4H-SiC, O in an interstitial position paired with H in an interstitial position, 4H polytype, charge -1, Cs symmetry, local vibrational mode: the highest of 4, mainly a stretch of Si-H by r²SCAN (remark: the structure may be metastable in r2SCAN) => mode kinetic energy fraction on the defect H 0.98, inclination to the c axis of the motion of the hydrogen atom in the defect 74 °
diamond cubic Si, Na in an interstitial position paired with B at a substitutional site, charge 0, C3v symmetry, local vibrational mode: the highest of 2 by r²SCAN => mode kinetic energy fraction on the defect B 0.86, fraction of the mode's kinetic energy on a Si atom 2.07 Å from the defect's B atom 0.10, mode kinetic energy fraction on the defect Na 0.02, vibration angle of the defect's B atom from a ⟨111⟩ direction 1 °